Calculated properties

Crystal; Symmetry; System; Functional; Surface energy [J/m²]
Sr2ZnSbN; P21/m, no. 11; (1 0 0) facet, N-terminated, with 2 Sr beneath; r2SCAN+rVV10; 0.74